Simulation summary

Formula, Case, Functional, Remark, "Infrared intensity (per cell, field normal to the surface) [km/mol]"
α-cristobalite SiO2(101) slab bearing 4.9 single silanols (≡Si-OH) per square nanometer of surface, "band of the O-H stretch of hydrogen-bonded OH bonded to Si (the lower in wavenumber of 2 such; one mode per cell) at the reacting site before the step O-Ru(C5H5)(CO)2* + H2O → O-Ru(OH)(CO)2* + CpH (earlier: RuCpEt(CO)2 binds at O-H and loses Et as C2H6), A_cell = 1.6 nm²", rev-vdW-DF2, not checked against measurements, 26